Computed values

tetragonal Cu5AuGa2 (I4/mmm) by DFT (r2SCAN) → volume 13 A^3/atom
rhombohedral Zn2STe (R3m) by PET-OMAD-S (machine-learned potential) → lattice thermal conductivity (κxx + κyy + κzz)/3 at 300 K 9.782 W/m·K, phonon thermal conductivity κph in the plane normal to c at 300 K 10.18 W/m·K, c-axis lattice thermal conductivity at 300 K 8.995 W/m·K, mean κ_lat of the monoisotopic crystal at T = 300 K 10.19 W/m·K
trigonal SrMg2N2 (P-3m1), (0001)-plane biaxial strain: -1% by HSE06+BSE → n at 589 nm including e–h interaction 2.683
hexagonal KScPo2 (P63/mmc) by PET-MAD-S 1.6 (machine-learned potential) (remark: without LO-TO splitting) → highest Γ-point phonon frequency 228 cm^-1
Sc2In2S (R-3m), -1.5% uniaxial strain along [11-20], other dimensions held by DFT (r2SCAN) → mean nearest-neighbor separation 2.635 Å, shortest center-to-vertex distance in the Sc coordination polyhedron 2.518 Å, maximum first-shell Sc–neighbour separation r_max 2.527 Å
monoclinic Ti2PtS4Se2 (C2/m), lattice fixed to that of Sn2PtS4Se2 by HSE06+D3(BJ) → computed energy band gap 0.4 eV
Mg2NiN2 (Fmmm) by DFT (PBEsol) (remark: doubtful: it relaxed to a cell whose proportions differ from the given one's by over 8%) → density of states within about 0.4 eV of the Fermi energy 0.439 states/eV per atom, Hill shear modulus 70.96 GPa, Young's modulus E in the Hill approximation 178.7 GPa, highest zone-center phonon frequency of the computed cell 753.7 cm^-1, highest spin moment of any atom 0.801 Bohr magnetons, VRH Poisson's ratio 0.259
tetragonal MgAl3 (I4/mmm), lattice fixed to that of VAl3 by HISS → density of states within about 0.2 eV of the Fermi energy 0.293 states/eV per atom, mean Fermi speed 14.19 10⁵ m/s
Sr2PdCuP2 (P-6m2) by DFT (r2SCAN) → lowest q = 0 optical phonon frequency ν_opt (minus sign if imaginary) 84.91 cm^-1
monoclinic Cs2BaCa2Se4 (C2/m) by DFT (r2SCAN) → mean interatomic distance between calcium and its 4 nearest neighbouring atoms 2.836 Å
orthorhombic Cu2SnSiO6 (Pmm2), +1.5% shear deformation between [100] and [010] by SCAN (remark: not the ground state) → total magnetic moment per atom 0.2 μ_B/atom
tetragonal Ir2CoAl3 (P4/mmm) by DFT (PBEsol) → polycrystalline transverse sound velocity 3.375 km s⁻¹, Debye temperature from elastic wave velocities 478.9 K
tetragonal LaScAs (P4/nmm) by LAK → ΔHf -1.1 eV/atom
MoAs2 (C2/m) by DFT (r2SCAN) (remark: without LO-TO splitting) → highest Γ-point phonon frequency 303 cm^-1
VMoSi3Ge (Cm) by DFT (PBEsol) → volume 13 A^3/atom
orthorhombic CdMg4S2Se3 (Imm2) by DFT (PBEsol) → lowest q = 0 optical phonon frequency ν_opt (minus sign if imaginary) 41.27 cm^-1
monoclinic Ga2SbB2P5 (Cm) by DFT (PBEsol) → volumetric mass density 3.846 g/cm3, mean nearest-neighbor separation 2.110 Å, lattice parameter a 22.48 Å, unit-cell edge length b 3.524 Å, unit-cell edge length c 4.794 Å, interaxial angle β in the conventional cell 95.54 degrees
tetragonal CdSnAs2 (cadmium tin arsenide) (P-4m2) by LAK → ΔHf -0.2 eV/atom; vs expt.: CdSnAs2 (I-42d): formation enthalpy -60.7 kJ/mol
orthorhombic Pt2CuIn (Cmmm) by DFT (PBEsol) → computed energy band gap 0.0 eV
tetragonal CsCa4P2As (P4/mmm) by DFT-LDA → C11 61.02 GPa, C12 14.71 GPa, C13 5.23 GPa, C33 26.54 GPa, C44 -0.95 GPa
orthorhombic TiMo2Ru (Immm) by DFT (PBEsol) (remark: without LO-TO splitting) → highest Γ-point phonon frequency 285 cm^-1
triclinic SrAu2SiSSe3 (P1) by DFT (PBEsol) → ΔHf -0.7 eV/atom
WGe2 (I4/mmm) by HISS+SOC → lowest q = 0 optical phonon frequency ν_opt (minus sign if imaginary) 172.3 cm^-1
cubic Gd3GaO (Pm-3m) by DFT (r2SCAN) (remark: not the ground state) → total magnetic moment per atom 4.4 μ_B/atom
V4MoC4 (I4/m) by DFT (r2SCAN) → lowest q = 0 optical phonon frequency ν_opt (minus sign if imaginary) 128.1 cm^-1
rutile stannic oxide, (100)-plane biaxial strain: +1.5%, cell clamped out of plane by DFT (r2SCAN) → ΔE vs. the undeformed cell 8.162 meV per atom, average in-plane stress (tensile positive) 6.979 GPa
orthorhombic Ag2SeO4 (silver selenate) (Fddd), lattice fixed to that of Ag2SO4 by r2SCAN0+SOC → computed energy band gap 2.9 eV
tetragonal K2CdSnS4 (I-42m), at 4.5 GPa by hybrid DFT (HSE06) → computed minimum direct band gap 3.413 eV
cubic magnesium silicide, at 6 GPa by PET-MAD-S 1.6 (machine-learned potential) → lowest q = 0 optical phonon frequency ν_opt (minus sign if imaginary) 303.4 cm^-1
tetragonal Mg2SeTe (I-42d), at 1.5 GPa by PET-MAD-S 1.6 (machine-learned potential) → volume 29 A^3/atom
triclinic WTiZrSnS8 (P-1) by hybrid DFT (HSE06) → computed energy band gap 0.0 eV
monoclinic Mg2ScPd2 (C2/m), +1.6% uniaxial deformation along [001] by WC → computed energy band gap 0.0 eV